Simulation summary

Calculations on chromium diffusing interstitially in RuSi (ruthenium monosilicide) (space group No. 221) with r2SCAN yield a magnetic moment of the chromium atom in the minimum-energy configuration of 2.78 μ_B, a relaxation volume Ω_rel of the lowest-energy state of 25.6 Å³, a minimum Cr-Ru distance in the ground state of 2.60 angstrom and a minimum Cr-Si distance in the ground state of 2.63 angstrom.
With PBEsol on r²SCAN geometries, we obtain for a Cr_Ti center in TiC (titanium monocarbide) (space group No. 225) a local magnetic moment on Cr of 0 μ_B.
With RPBE on r²SCAN geometries, we obtain for Cr on Ti's site in Ti2AlC (space group P63/mmc) a local magnetic moment on Cr of 0.47 μ_B.
Calculations on a Cr_Re center in Re (rhenium) (space group No. 194) with RPBE on r²SCAN geometries yield a local magnetic moment on Cr of 0.73 μ_B.
With PBEsol on r²SCAN geometries, we obtain for vacancy-assisted chromium migration in Ti₂N (dititanium nitride) (space group No. 136) (on Ti's site, paired with a vacancy of Ti) a transition-state chromium magnetic moment of 0 μ_B.
Calculations on chromium diffusing interstitially in WN (tungsten mononitride) (space group No. 221) with optB86b-vdW on r²SCAN geometries yield a transition-state chromium magnetic moment of 1.39 μ_B.
Calculations on vacancy-assisted chromium migration in RuAl (ruthenium aluminide) (space group No. 221) (on Al's site, paired with a vacancy of Al) with RPBE on r²SCAN geometries (remark: in the lowest pair an atom of Ru has filled the Al vacancy and left its own site empty) yield a magnetic moment of the chromium atom in the minimum-energy configuration of 1.33 μ_B.